Computed values

Formula  Symmetry  Case  lab value  Method  Remark  Result
rhombohedral C2Cr2Ta  R-3m  -  -  DFT-LDA  doubtful: it includes the strain energy of another functional's geometry  enthalpy of formation -0.2 eV per atom
trigonal Ag3CoSn4  P-3m1  -  -  GGA-PBEsol  -  wavenumber of the lowest-lying optical phonon at the Brillouin zone centre (negative if imaginary) 56.74 cm⁻¹
rhombohedral Cl6CoRh  R-3  at 6 GPa  -  r²SCAN  doubtful: the run may have ended in a false, metastable or unconverged electronic or spin state  average volume per atom 18 Å³/atom
La2TaNbN4O2  Pm  -  -  GGA-PBEsol  -  electron band mass 0.72 mₑ
tetragonal Al2BiLaO6  P4/mmm  -  -  GGA-PBEsol  doubtful  directionally averaged hole effective mass (harmonic mean) 1.194 mₑ
hexagonal Gd2O3  P-3m1  +1.5% biaxial strain in the (10-10) plane  unstrained Gd2O3 (Ia-3): band gap = 5.6 eV  HSE  doubtful: the k-points may have missed a band edge, or a crossing of bands  calculated band-gap energy 5.5 eV
monoclinic Au2NaRb3Sb2  Pm  on the lattice of K3NaAu2Sb2  -  r²SCAN  -  calculated smallest direct gap 1.166 eV
tetragonal CoPdSi  P4/nmm  -  -  MACE-MPA-0 (machine-learned potential)  without LO-TO splitting  highest-frequency Γ mode without LO–TO splitting 348 cm⁻¹
Zn2MnWO6  P21/c  -  -  PBEsol+DMFT  -  long-time d-shell moment in the paramagnet (maximum over sites) 4.751 μB; maximum equal-time d-shell moment 4.778 μB
tetragonal Ba4Te10Zr3  I4/mmm  -  -  r²SCAN+SOC  -  DOS within ~0.4 eV of EF 0.192 states/eV per atom
rhombohedral BiCl6InLi2  R-3  -  -  r²SCAN  -  electron band mass 0.83 mₑ
monoclinic C6H10Se6  C2  at 6 GPa  -  HSE06+D3(BJ)  -  calculated band-gap energy 1.4 eV
trigonal BaBiO6Sb  P312  -  -  PBEsol+D3(BJ)  -  enthalpy of formation -1.6 eV per atom
orthorhombic Co6NiPd  Pmm2  -  -  PET-OMat-S (machine-learned potential)  -  average volume per atom 11 Å³/atom
Sr2PI  R-3m  -  -  rev-vdW-DF2  -  calculated band-gap energy 1.6 eV
monoclinic C14H18Ag2Cl4N2  C2/m  -  -  HISS  -  calculated smallest direct gap 1.639 eV
Ga2SnSi3O11  P1  -  -  HSE06+D3(BJ)  -  calculated band-gap energy 4.2 eV
monoclinic Al2CoO6Sr2  C2/m  -  -  PET-OMat-S (machine-learned potential)  without LO-TO splitting  highest-frequency Γ mode without LO–TO splitting 903 cm⁻¹
rhombohedral NbO12Y6  R-3  -  -  r²SCAN  -  DOS within ~0.4 eV of EF 0.568 states/eV per atom
cubic B6Eu  Pm-3m  -  C44 = 60 GPa (single crystal, 200 K, ultrasonic), Debye temperature = 735 K  GGA-PBEsol  -  elastic tensor component C44 61.67 GPa; max. atomic spin moment ms 6.469 μB; Poisson's ratio (Hill) 0.229; longitudinal sound speed in the polycrystalline material 7.672 km s⁻¹; S-wave velocity of the polycrystalline material 4.550 km s⁻¹; Debye temperature derived from elastic moduli 695.6 K
BaPb2Ta2O8  R3m  -  -  HSE  -  calculated band-gap energy 4.9 eV
CSe2  Cmce  at 4 GPa  -  r²SCAN+D3(BJ)  -  average volume per atom 22 Å³/atom
changchengite (BiIrS)  -  -2.4% uniaxial strain along [001]  -  GGA-PBEsol  -  electron band mass 0.38 mₑ
orthorhombic GeSiTa2  Pmc21  -  -  GGA-PBEsol  -  mass density 12.15 g/cm3; mean NN distance 2.579 Å; a 4.099 Å; unit cell dimension b 4.956 Å; lattice constant c 6.224 Å; mean distance between the tantalum site and the 7 closest atoms 2.664 Å
orthorhombic AgAu2Sn  Cmc21  -  -  HISS+SOC  doubtful  DOS within ~0.2 eV of EF 0.271 states/eV per atom
tetragonal CuMoZn2  I4/mmm  -  -  r²SCAN  -  DOS within ~0.2 eV of EF 0.505 states/eV per atom; Fermi-surface average of vF 3.871 10⁵ m/s; spin polarisation near the Fermi level -43.02 %; max. atomic spin moment ms 1.142 μB
Pt5Ni4  C2/m  -  -  GGA-PBEsol  -  a 8.402 Å; unit cell dimension b 3.722 Å; lattice constant c 7.976 Å; mass density 17.00 g/cm3; mean NN distance 2.611 Å; ∠(a, c) of the conventional cell 108.6 °
trigonal HfS4Se6Sn4  P3m1  +2% biaxial strain in the (0001) plane, other dimensions held  -  r²SCAN+D3(BJ)  -  strong optical absorption onset E_onset at 10 μm⁻¹ 2.090 eV; 589 nm reflectivity 31.71 %; 589 nm refractive index 3.505; optical extinction coefficient at a wavelength of 589 nm 0.485; 193 nm refractive index 2.109; optical extinction coefficient at a wavelength of 193 nm 2.541
rhombohedral BaCaZn2  R3m  -  -  vdW-DF-cx  -  DOS within ~0.2 eV of EF 0.837 states/eV per atom; Fermi-surface average of vF 3.220 10⁵ m/s
hexagonal BiNaSn  P63mc  on the lattice of NaSnSb  -  PBEsol+SOC  -  DOS within ~0.2 eV of EF 0.193 states/eV per atom
RuPd3Ge2Si2  P4mm  -  -  r²SCAN  -  average volume per atom 15 Å³/atom
tetragonal Ge2Y  I41/amd  +1% biaxial strain in the (001) plane  -  DFT-LDA  -  average volume per atom 21 Å³/atom